Simulation summary

A surface Al atom (bonded to F and 3 N; 1.7 Å below the adsorbate-free surface's top heavy atom; one of 3 alike) beside intact adsorbed acetylacetone (enol) on AlN(0001), with three F for every four top Al atoms (coverage 1.00 per nm²) was studied in r2SCAN ΔSCF on r2SCAN+rVV10 geometries (remark: its lab check passed, but had no case like this; the slab has an unscreened polarization field; the slab's own field lowers the top's lines by roughly 0.55 eV against the substrate's; its calibration, in a metal, may not carry over; a bond of the surface opens), where its core-level Al 2p3/2 binding energy (from the vacuum level of the adsorbate-free surface, calibrated to one measured line) equals 79.65 eV.